Computed values

ZnP2 (space group Pna21); DFT (PBEsol); E_f -0.2 eV/atom [experiment: ZnP2 (tetragonal, P41212): formation enthalpy = -101.7 kJ/mol, or -0.3513 eV/atom (298 K)]
LaAgGa2Al (space group I-4m2); SevenNet-0 (machine-learned potential); E_f -0.5 eV/atom
RuFe2Al3 (space group P4/mmm); DFT (r2SCAN) (remark: doubtful: it includes the strain energy of another functional's geometry); E_f -0.3 eV/atom
Au4 Hf1 Sc1 (space group #123); mBEEF (remark: doubtful: it includes the strain energy of another functional's geometry); E_f -0.9 eV/atom
Cd1 Hg1 Se4 Zn2 (space group #121); OFR2 (remark: doubtful: it includes the strain energy of another functional's geometry); E_f -0.6 eV/atom
P2 S1 Sc4 Se1 (space group #15); PET-OMAD-S (machine-learned potential); E_f -1.8 eV/atom
Al1 In2 Te3 (space group #12); r2SCAN+D4 (remark: doubtful: it includes the strain energy of another functional's geometry); E_f -0.5 eV/atom
Bi1 Br1 Ca4 Te2 (space group #139); rev-vdW-DF2 (remark: doubtful: it includes the strain energy of another functional's geometry); E_f -1.6 eV/atom
Co5 Ir1 Nb2 (space group #139); PET-OMat-S (machine-learned potential); E_f -0.2 eV/atom
Pt1 Ta1 (space group #129); DFT (LDA) (remark: doubtful: it includes the strain energy of another functional's geometry); E_f -0.6 eV/atom
As1 Ga6 In2 P1 Sb6 (space group #44); DFT (r2SCAN); E_f -0.3 eV/atom
Al6 Co1 Fe2 Ru3 (space group #38); DFT (PBEsol); E_f -0.5 eV/atom